Simulation summary

Q: What does LDA give for Pt10HgPbSi2 (space group Pmmm)?
A: The mean density of states in a window of roughly ±0.4 eV centred on E_F is 0.431 states/eV per atom.

Task: estimate the PET-OMAD-S (machine-learned potential) result for K2TiCl4Br2 (space group Imm2).
Answer: ΔH_f -1.8 eV per atom

Q: What does PBEsol give for CrN (space group I4/mmm) (+1% (001) biaxial strain)?
A: The magnetic moment per atom is 0.0 μ_B/atom.

Q: What does r²SCAN+D3(BJ) give for TiV (space group Cmmm) (using the TiNb cell parameters)?
A: The magnetic moment per atom is 1.3 μ_B/atom.